Calculated properties

- Mo₂O₉Zn₃ (P2₁/m), substitutional silver impurity at the zinc site (Ag_Zn) (site 3 of 3), 1 of 6 replaced: M06-SX calculated energy gap between occupied and unoccupied states 2.877 eV, net spin magnetic moment per cell 1 μB, maximum site-projected spin moment 0.565 μB
- CaAs2 (Pnma): HSE calculated energy gap between occupied and unoccupied states 0.095 eV
- Mo₃Se₇TeW (P3m1), substitutional indium impurity at the tungsten site (In_W), 1 of 4 replaced: rVV10 calculated energy gap between occupied and unoccupied states 0.000 eV
- Br₆FeZr (C2/m), substitutional sulfur impurity at the bromine site (S_Br) (site 2 of 2), 1 of 24 replaced: DD-r2SCANH calculated energy gap between occupied and unoccupied states 1.614 eV, net spin magnetic moment per cell 1 μB
- Al₂As₄BGa (R3m), neutral aluminum vacancy (V_Al) (site 1 of 2), cell size N_atoms = 32: HSE12 (remark: doubtful: the moment doesn't fit the electron count, so bands are partly filled on this k-mesh) calculated energy gap between occupied and unoccupied states 0.000 eV, net spin magnetic moment per cell 2 μB, maximum site-projected spin moment 0.391 μB
- CaH₄O₄P₂ (C2/c), neutral phosphorus vacancy (V_P), cell size N_atoms = 44: HSE06+D3(BJ) calculated energy gap between occupied and unoccupied states 2.822 eV, net spin magnetic moment per cell 1 μB, maximum site-projected spin moment 0.138 μB
- C (R3̄m), sulfur at a substitutional site (S_C) (site 2 of 2), 1 of 52 replaced: vdW-DF3-opt2 calculated energy gap between occupied and unoccupied states 0.035 eV
- L12 Pd₃Sn (Pm3̄m), substitutional gallium impurity at the palladium site (Ga_Pd), 1 of 24 replaced: r²SCAN calculated energy gap between occupied and unoccupied states 0.000 eV
- GeSi₂Sn₂ (C2/m), substitutional indium impurity at the germanium site (In_Ge), 1 of 6 replaced: r²SCAN calculated energy gap between occupied and unoccupied states 0.000 eV
- Li2SnGeS4 (Cm), Sb substituting for Ge, 1 in 4: CAM-B3LYP calculated energy gap between occupied and unoccupied states 3.476 eV, net spin magnetic moment per cell 1 μB, maximum site-projected spin moment 0.289 μB
- CaO₅V₂ (P2₁/m), substitutional lead impurity at the vanadium site (Pb_V), 1 of 8 replaced: r2SCAN+rVV10 calculated energy gap between occupied and unoccupied states 0.576 eV
- NaLiBe2P2 (P-3m1), neutral Li vacancy, 54-atom cell: HSE calculated energy gap between occupied and unoccupied states 0.000 eV
- Ba4Bi2S (C2/m), neutral S vacancy, 28-atom cell: HSE (remark: doubtful: the moment doesn't fit the electron count, so bands are partly filled on this k-mesh) calculated energy gap between occupied and unoccupied states 0.000 eV, net spin magnetic moment per cell 1 μB, maximum site-projected spin moment 0.014 μB
- In5P2AsSb2 (I-4m2): r²SCAN calculated energy gap between occupied and unoccupied states 0.098 eV
- Ge₂Sb₄SeTe₇ (Pm): rMS-RPBEl calculated energy gap between occupied and unoccupied states 0.131 eV
- Pb6SnTe7 (R-3), Cl substituting for Te (next to 5 Pb and 1 Sn), 1 in 14: rVV10 calculated energy gap between occupied and unoccupied states 0.000 eV